Simulation summary

When Ca4VO5 [No. 166] is calculated with r2SCAN+U, the mean atomic volume is 12.9 Å³ per atom.